According to GGA-PBEsol, AuSiAs in R3m (+3% uniaxial deformation along [11-20]) has a strain energy of 5.464 meV atom⁻¹ and a longitudinal stress in uniaxial tension (+) or compression (−) of 2.565 GPa. At the GGA-PBEsol level, InAlP2 in P3m1 (biaxially strained by -1.5% in the (0001) plane) shows a strain energy of 5.332 meV atom⁻¹ and a ⟨σ_∥⟩ (tension positive) of -2.526 GPa. At the GGA-PBEsol level, RbLiZnS2 in C2/c (biaxially strained by +4.5% in the (100) plane) shows a strain energy of 15.21 meV atom⁻¹ and a ⟨σ_∥⟩ (tension positive) of 2.380 GPa. According to r²SCAN, MgSiO3 in Ibam ([001]–[010] shear strain: +2.25%) has a strain energy of 1.090 meV atom⁻¹ and a shear component of the stress tensor of 1.115 GPa.